First-principles data

Calculations on ordered Al0.5In0.5P (space group P-4m2) with PET-OMat-S (machine-learned potential) yield a mixing energy relative to AlP and InP in the F-43m structure of 10.44 meV per atom.